Simulation summary

compound, space group, case, functional, remark, result
platinum(II) sulfide, P42/m, "substitutional B impurity at the Pt site (site 1 of 3), substitution level 1/16", r²SCAN, -, net spin moment of the cell 1 μB; largest spin moment on one atom 0.401 μB
TiPt3Si6, P3m1, "neutral Si vacancy (site 5 of 6), cell size N_atoms = 30", MS1, -, density of states within about 0.4 eV of the Fermi level 0.371 states/eV per atom
TaFePt2, I4/mmm, -, HSE06, -, net moment 0.70 μB/atom
ScFe2SnO6, R3, "substitutional In impurity at the Sn site, substitution level 1/4", r2SCAN+rVV10, -, density of states within about 0.4 eV of the Fermi level 0.367 states/eV per atom; spin polarisation near the Fermi level 0.00 %; net spin moment of the cell 0.685 μB; largest spin moment on one atom 3.874 μB
Au8ZnAl2, P-1, -, SOGGA, doubtful: it includes the strain energy of another functional's geometry, energy of formation -0.22 eV/atom
La6PtZn5, Cmmm, "(100) slab, film 7.8 angstroms in thickness", r2SCAN+rVV10, doubtful: it includes the strain energy of another functional's geometry, surface energy 1.01 J/m2
ZrTa3Nb4, P4/mmm, "neutral Zr vacancy, 32-atom cell, from the pure elements", r²SCAN, -, defect formation energy 1.85 eV
PdAu2Sn2, C2/c, "neutral Pd interstitial, cell size N_atoms = 30", BEEF-vdW, -, density of states within about 0.4 eV of the Fermi level 0.359 states/eV per atom
TaCrB2, Pm, -, r²SCAN, -, density of states within about 0.4 eV of the Fermi level 0.475 states/eV per atom
InAl4AsSb4, R3m, "substitutional Pb impurity at the In site, substitution level 1/4", HSE06, -, computed gap between filled and empty levels 0.000 eV
Cs2Tl3I2Br3, C2/m, -, r²SCAN, -, mean electron mass 0.89 m_e
W2P3, C2/m, "(001) slab, film 7.6 angstroms in thickness", HSE12s, -, computed band gap 0.00 eV